a-HfO2 (6.7 OH/nm²), (cyclopentadienyl)trimethoxohafnium adsorbed on a full inhibitor layer of (dimethylamino)trimethylsilane (bound by SiMe3(NMe2) + H* → SiC3H9* + C2H7N; 2.5 per nm²), lateral cell area: 1.19 nm² / transition-state theory on ωB97M-V//r²SCAN+rVV10 (remark: not checked against measurements; one patch of a glass that a learned potential made; with estimated vibrations) / Arrhenius E_des for intact molecular desorption at 250 °C: 0.91 eV / log10 of the rate coefficient for molecular desorption in s⁻¹ at 150 °C: 7.5 / log10 of the rate coefficient for molecular desorption in s⁻¹ at 250 °C: 9.6 / log10 of the rate coefficient for molecular desorption in s⁻¹ at 350 °C: 11.0
bare TiN(100) slab, inhibitor layer of tris(dimethylamino)(methyl)silane (bound by SiMe(NMe2)3 → SiC7H20N3* + ½ H2), lateral cell area: 1.78 nm² / RPBE//r²SCAN+rVV10 (remark: r2SCAN+rVV10 missed its lab check on layers' densities and losses; its electronic state is in doubt; this layer may not form) / maximum coverage before sites run out or added molecules gain over 0.5 eV less than the first: 1.7 molecules per nm²
a-Al2O3 (7.2 OH/nm²), WCl5 adsorbed on a full inhibitor layer of bis(dimethylamino)dimethylsilane (bound by SiMe2(NMe2)2 + H* → SiC4H12N* + C2H7N; 1.8 per nm²), lateral cell area: 1.11 nm² / transition-state theory on HSE06-D3(BJ)//r²SCAN+rVV10 (remark: not checked against measurements; it binds more strongly between the inhibitors; one patch of a glass that a learned potential made; rates may be too high at low temperature; the slab has a lower form; with estimated vibrations) / Arrhenius E_des for intact molecular desorption at 400 °C: 1.05 eV / log10 of the rate coefficient for molecular desorption in s⁻¹ at 250 °C: 8.5 / log10 of the rate coefficient for molecular desorption in s⁻¹ at 400 °C: 10.8 / log10 of the rate coefficient for molecular desorption in s⁻¹ at 550 °C: 12.2
bare Cu(111) surface, SiH3(NSi2H6) adsorbed on a full inhibitor layer of butanethiol (bound by BuSH → C4H9S* + ½ H2; 6.1 per nm²), less one molecule per cell,, surface cell area 1.48 nm², p = 10 Pa / transition-state theory on rev-vdW-DF2//r²SCAN+rVV10 (remark: not checked against measurements; with estimated vibrations) / log₁₀ of the equilibrium fractional surface coverage of the undissociated molecule at 250 °C, reactions excluded: -8.9
bare Ru(0001) surface, reaction HfCp2Me2 → C12H15Hf* + H* (by C-H scission; HfCp2Me2 = bis(cyclopentadienyl)dimethylhafnium) at a full inhibitor layer of bis(dimethylamino)dimethylsilane (bound by SiMe2(NMe2)2 → SiC6H17N2* + ½ H2; 1.9 per nm²), surface cell area 1.57 nm², p = 10 Pa / transition-state theory on optB88-vdW//r²SCAN+rVV10 (remark: not checked against measurements; an unconfirmed saddle; the inhibitors move aside, over an unknown barrier; with estimated vibrations) / Arrhenius activation energy of the reaction from the adsorbed state at 250 °C: 1.62 eV / log10 k_fwd (k_fwd in s⁻¹, adsorbed reactant) at 250 °C: -5.0 / log10 of the backward rate constant (s⁻¹) at 250 °C: 4.5 / log10 of the reaction probability per impingement at T = 250 °C: -16.1
bare Co(0001), reaction Mo(cht)(CO)3 → C10H7MoO3* + H* (by C-H scission; Mo(cht)(CO)3 = tricarbonyl(cycloheptatriene)molybdenum), 0.84 nm² cell / optB88-vdW//r²SCAN+rVV10 (remark: r2SCAN+rVV10 missed its lab check on barriers; a higher saddle may lie on the way; a lower path may exist; crowded by its periodic images; other bonds change too) / activation energy from the adsorbed state: 1.05 eV / transition-state level, with the zero of energy at the separated reactants: -1.40 eV
a-SiO2 (4.1 OH/nm²), reaction RuCpEt(CO)2 → Ru(C5H5)Et(CO)* + CO (RuCpEt(CO)2 = dicarbonyl(cyclopentadienyl)(ethyl)ruthenium) at a full inhibitor layer of bis(dimethylamino)dimethylsilane (bound by SiMe2(NMe2)2 + H* → SiC4H12N* + C2H7N; 2.1 per nm²), less one molecule per cell,, surface cell area 1.45 nm², p = 10 Pa / transition-state theory on ωB97M-V//r²SCAN+rVV10 (remark: not checked against measurements; a product has no bond to the surface, and might desorb; from a constrained structure, not a true saddle; one patch of a glass that a learned potential made; the reference layer relaxed to a lower form; the slab has a lower form; with estimated vibrations) / log10 of the net rate per site in s⁻¹ at 150 °C, for this reaction in the absence of competing ones: -17.8 / log10 of the net rate per site in s⁻¹ at 250 °C, for this reaction in the absence of competing ones: -14.6 / log10 of the net rate per site in s⁻¹ at 350 °C, for this reaction in the absence of competing ones: -12.4
bare W(110) surface, reaction Mo(CO)6 → Mo(CO)5* + CO* at a full inhibitor layer of (dimethylamino)dimethyl(octyl)silane (bound by SiMe2(nOct)(NMe2) → SiC11H26N* + CH3*; 1.3 per nm²), less one molecule per cell,, lateral cell area: 1.48 nm² / rev-vdW-DF2//r²SCAN+rVV10 (remark: not checked against measurements) / ΔE_r for forming the adsorbed products from the non-interacting reactants: -4.77 eV
Si0.5Ge0.5(100) surface in which each Si–Ge dimer has OH on Si and H on Ge, with the OH alternating between the two sides of the row, reaction MoO2Cl2 → MoO2Cl* + Cl* (opening one of the surface's Si-Ge bonds), lateral cell area: 1.22 nm² / rev-vdW-DF2//r²SCAN+rVV10 (remark: r2SCAN+rVV10 missed its lab check on barriers; one random arrangement of the alloy; other bonds change too) / transition-state level, with the zero of energy at the separated reactants: -0.08 eV / greatest barrier out of a local minimum on the reaction path: 1.10 eV
amorphous WO3 slab with a surface OH density of 4.1 per nm², modeling the native oxide on tungsten, reaction O-H* + MoO2Cl2 → O-MoO2Cl* + HCl at a full inhibitor layer of 3-hexyne (bound by hexyne + H* → C6H11*; 2.7 per nm²), surface cell area 1.46 nm², p = 10 Pa / transition-state theory on r²SCAN+rVV10 (remark: not checked against measurements; from a constrained structure, not a true saddle; one patch of a glass that a learned potential made; with estimated vibrations) / Arrhenius activation energy of the reaction from the adsorbed state at 400 °C: 1.42 eV / log10 A (s⁻¹), reaction from the adsorbed state, 400 °C: 11.8 / log10 k_fwd (k_fwd in s⁻¹, adsorbed reactant) at 400 °C: 1.2 / log10 of the backward rate constant (s⁻¹) at 400 °C: 9.3 / log10 of the reaction probability per impingement at T = 400 °C: -12.5
a-Si3N4 (F: 4.3 nm⁻², NH: 4.3 nm⁻²), methoxo(methyl)bis(methylcyclopentadienyl)hafnium adsorbed, surface cell area 1.16 nm², p = 10 Pa / transition-state theory on rev-vdW-DF2//r²SCAN+rVV10 (remark: not checked against measurements; one patch of a glass that a learned potential made; the slab has a lower form) / log₁₀ of the equilibrium fractional surface coverage of the undissociated molecule at 250 °C, reactions excluded: -7.3
bare Mo(110) surface, reaction MoF6 → MoF4* + F* + F* at a full inhibitor layer of aniline (bound by aniline → C6H6N* + ½ H2; 2.6 per nm²), surface cell area 1.54 nm², p = 10 Pa / transition-state theory on rev-vdW-DF2//r²SCAN+rVV10 (remark: not checked against measurements; each molecule is taken to wait as the bound ion; the adsorbed precursor is ionized, so this holds only at about one per cell; the inhibitors move aside, over an unknown barrier; the product can fall back, so it assumes a further step that takes 1 s; with estimated vibrations) / log10 of the net rate per site in s⁻¹ at 250 °C, for this reaction in the absence of competing ones: -0.7 / log10 of the net rate per site in s⁻¹ at 400 °C, for this reaction in the absence of competing ones: -0.2 / log10 of the net rate per site in s⁻¹ at 550 °C, for this reaction in the absence of competing ones: -1.8
Si(100)-(2×1), with one Cl on each dimer atom, reaction MoCl5 → MoCl4(Cl)* + Cl* (in which the surface's Si-Cl bond parts, with what it took from the surface in brackets), 1.18 nm² cell, gas at 10 Pa / transition-state theory on optB88-vdW//r²SCAN+rVV10 (remark: r2SCAN+rVV10 missed its lab check on sticking probabilities; the product can fall back, so it assumes a further step that takes 1 s) / log10 of the net rate per site in s⁻¹ at 150 °C, for this reaction in the absence of competing ones: -8.3 / log10 of the net rate per site in s⁻¹ at 250 °C, for this reaction in the absence of competing ones: -9.2 / log10 of the net rate per site in s⁻¹ at 350 °C, for this reaction in the absence of competing ones: -9.7 / log10 of the net rate per site in s⁻¹ at 450 °C, for this reaction in the absence of competing ones: -10.1
adsorbate-free Cu(111) against model SiOCH (methylated a-SiO2, 2.8 Si-bound CH3 and 1.4 OH per square nanometre), initial uptake of dimethylbis(methylcyclopentadienyl)hafnium with no inhibitor, precursor gas at 10 Pa / transition-state theory on rev-vdW-DF2//r²SCAN+rVV10 (no better than guessing on published processes) (remark: this method missed its lab check on sticking probabilities; first steps on ideal surfaces, not a film's selectivity; one patch of a glass that a learned potential made; the limits are for a further step that takes 1 s or no time; the slab may have a lower form; this approach missed its lab check on selectivity; uptake on Cu(111) may be too high) / lower bound on the uptake rate on Cu(111) relative to that on SiOCH at 150 °C, as log10: -6.1 / lower bound on the uptake rate on Cu(111) relative to that on SiOCH at 250 °C, as log10: -4.5 / lower bound on the uptake rate on Cu(111) relative to that on SiOCH at 350 °C, as log10: -3.4 / upper bound on log10 of the uptake-rate ratio, Cu(111) to SiOCH, at 150 °C: -3.0 / upper bound on log10 of the uptake-rate ratio, Cu(111) to SiOCH, at 250 °C: -2.3 / upper bound on log10 of the uptake-rate ratio, Cu(111) to SiOCH, at 350 °C: -1.9
amorphous MoO3 with 4.1 OH/nm² (native-oxide model for Mo) after O-H* + MoO2Br2 → O-MoO2Br* + HBr, reaction MoO2Br* + H2 → MoHOBr(OH)*, lateral cell area: 1.46 nm² / rev-vdW-DF2//r²SCAN+rVV10 (remark: not checked against measurements; from a constrained structure, not a true saddle; one patch of a glass that a learned potential made; the precursor's own reaction is doubtful; the reference surface relaxed to a lower form) / transition-state level, with the zero of energy at the separated reactants: 1.79 eV
a-InGaZnO4 (6.9 OH/nm²), reaction [C6H5N]H* + Ru(EtCp)2 → [C6H5N]Ru(EtCp)* + EtCpH (Ru(EtCp)2 = bis(ethylcyclopentadienyl)ruthenium) at a full inhibitor layer of aniline (bound by aniline + OH* → C6H6N* + H2O; 4.3 per nm²), less one molecule per cell,, lateral cell area: 1.16 nm² / r²SCAN+rVV10 (remark: one patch of a glass that a learned potential made; the slab has a lower form) / QTAIM charge of the reacting N atom at the transition state: -1.21 e / QTAIM charge of the reacting H atom at the transition state: 0.34 e / QTAIM charge of the reacting Ru atom at the transition state: 0.78 e / QTAIM charge of the reacting C atom at the transition state: -0.15 e
bare β-Mo2N(001), reaction SiMe3(NMe2) → SiMe3* + NMe2* (SiMe3(NMe2) = (dimethylamino)trimethylsilane), surface cell area 1.44 nm², p = 10 Pa / transition-state theory on r²SCAN+rVV10 (remark: this method missed its lab check on sticking probabilities; r2SCAN+rVV10's magnetism here may be an artefact; the path was followed in a higher electronic state; the product can fall back, so it assumes a further step that takes 1 s; the slab has a lower form; with estimated vibrations) / log10 of the net rate per site in s⁻¹ at 150 °C, for this reaction in the absence of competing ones: 0.1 / log10 of the net rate per site in s⁻¹ at 250 °C, for this reaction in the absence of competing ones: -0.5 / log10 of the net rate per site in s⁻¹ at 350 °C, for this reaction in the absence of competing ones: -2.9 / log10 of the net rate per site in s⁻¹ at 450 °C, for this reaction in the absence of competing ones: -4.7